Computed values

Within hybrid DFT (HSE06), orthorhombic PdCdAu2 (F222, #22) is found to have a volume of 17.3 Å³ per atom. Within DFT (r2SCAN), CaSn2Sb (P4/mmm) (-3% biaxial strain in the (001) plane) is found to have a volume of 26.7 Å³ per atom.